DFT results

When the gas-phase dissociation ZnH(vinyl) → ZnH + C2H3 is calculated with CCSD(T)//ωB97X-D3(BJ) (remark: not checked against measurements), the bond dissociation energy at 0 K is 3.59 eV.

We ran ωB97M-V//ωB97X-D3(BJ) on the gas-phase dissociation Ir(allyl)(CO) → Ir(allyl) + CO (remark: not checked against measurements) and found that its bond dissociation energy at 0 K is 2.45 eV.

We ran PBE0-D3(BJ)//ωB97X-D3(BJ) on the gas-phase bond fission of GeF₂ yielding GeF + F (remark: not checked against measurements) and found that its bond dissociation energy at 0 K is 5.50 eV.

When the gas-phase dissociation SnMe(OH)3 → Sn(OH)3 + CH3 is calculated with r2SCAN-D4//ωB97X-D3(BJ) (remark: not checked against measurements), the bond dissociation energy at 0 K is 2.60 eV.

We ran r2SCAN-D4//ωB97X-D3(BJ) on the gas-phase dissociation Zr(NMe2)(OH)3 → Zr(NMe2)(OH)2 + OH (remark: not checked against measurements) and found that its bond dissociation energy at 0 K is 5.18 eV.

We ran PBE0-D3(BJ)//ωB97X-D3(BJ) on gas-phase Mo(C₄H₆)(CO)₂ fragmentation yielding Mo(C₄H₆)(CO) and CO (ligand: butadiene) (remark: not checked against measurements) and found that its bond dissociation energy at 0 K is 2.06 eV.

We ran ωB97M-V//ωB97X-D3(BJ) on the gas-phase dissociation Ir(acac)(CO) → Ir(acac) + CO (acac: acetylacetonato) (remark: not checked against measurements; far from the other functionals) and found that its bond dissociation energy at 0 K is 2.90 eV.

When the gas-phase dissociation CF2I2 → CFI2 + F is calculated with PBE0-D3(BJ)//ωB97X-D3(BJ) (remark: not checked against measurements), the bond dissociation energy at 0 K is 4.58 eV.

When gas-phase WCl₃(NH₂) fragmentation yielding WCl₃ and NH₂ is calculated with ωB97M-V//ωB97X-D3(BJ) (remark: not checked against measurements), the bond dissociation energy at 0 K is 3.60 eV.

We ran ωB97M-V//ωB97X-D3(BJ) on the gas-phase dissociation BMe3(OH2) → BMe2(OH2) + CH3 (remark: not checked against measurements) and found that its bond dissociation energy at 0 K is 4.35 eV.

We ran PBE0-D3(BJ)//ωB97X-D3(BJ) on the gas-phase dissociation B(OEt)2 → B(OEt) + OEt (remark: not checked against measurements; a structure keeps a stray imaginary mode) and found that its bond dissociation energy at 0 K is 3.67 eV.

We ran r2SCAN-D4//ωB97X-D3(BJ) on the gas-phase dissociation GeMe3(NHMe) → GeMe2(NHMe) + CH3 (remark: not checked against measurements) and found that its bond dissociation energy at 0 K is 2.99 eV.

We ran B2GP-PLYP-D3(BJ)//ωB97X-D3(BJ) on the gas-phase dissociation GeH2(tBu) → GeH(tBu) + H (remark: not checked against measurements) and found that its bond dissociation energy at 0 K is 2.38 eV.

We ran r2SCAN-D4//ωB97X-D3(BJ) on the gas-phase dissociation BMe(NH2) → B(NH2) + CH3 (remark: not checked against measurements) and found that its bond dissociation energy at 0 K is 3.14 eV.

When the gas-phase bond fission of WOF₂ yielding WOF + F is calculated with PBE0-D3(BJ)//ωB97X-D3(BJ) (remark: not checked against measurements), the bond dissociation energy at 0 K is 5.88 eV.

We ran CCSD(T)//ωB97X-D3(BJ) on the gas-phase dissociation Al(iPr)2 → Al(iPr) + iPr (remark: not checked against measurements) and found that its bond dissociation energy at 0 K is 1.45 eV.

We ran CCSD(T)//ωB97X-D3(BJ) on the gas-phase bond fission of InH₂(OH) yielding InH(OH) + H (remark: not checked against measurements) and found that its bond dissociation energy at 0 K is 2.95 eV.

We ran r2SCAN-D4//ωB97X-D3(BJ) on the gas-phase dissociation YCl2(OMe) → YCl(OMe) + Cl (remark: not checked against measurements) and found that its bond dissociation energy at 0 K is 5.30 eV.

We ran ωB97M-V//ωB97X-D3(BJ) on the gas-phase bond fission of GeI₂ yielding GeI + I (remark: not checked against measurements) and found that its bond dissociation energy at 0 K is 2.56 eV.

We ran B2GP-PLYP-D3(BJ)//ωB97X-D3(BJ) on the gas-phase dissociation TiCp(NH2) → Ti(NH2) + Cp (remark: not checked against measurements) and found that its bond dissociation energy at 0 K is 4.51 eV.

When the gas-phase dissociation CoMe(CO)2 → Co(CO)2 + CH3 is calculated with B2GP-PLYP-D3(BJ)//ωB97X-D3(BJ) (remark: not checked against measurements; the double hybrid and the other functionals disagree; spin-contaminated), the bond dissociation energy at 0 K is 0.93 eV.

When the gas-phase dissociation Al(tBu)2 → Al(tBu) + tBu is calculated with CCSD(T)//ωB97X-D3(BJ) (remark: not checked against measurements), the bond dissociation energy at 0 K is 1.37 eV.

When the gas-phase dissociation Ru(allyl)Br(CO)2 → Ru(allyl)(CO)2 + Br is calculated with PBE0-D3(BJ)//ωB97X-D3(BJ) (remark: not checked against measurements), the bond dissociation energy at 0 K is 2.60 eV.

When the gas-phase bond fission of CH₃CHF yielding CH₃CF + H (parent molecule: 1-fluoroethyl radical) is calculated with CCSD(T)//ωB97X-D3(BJ) (remark: not checked against measurements), the bond dissociation energy at 0 K is 3.71 eV.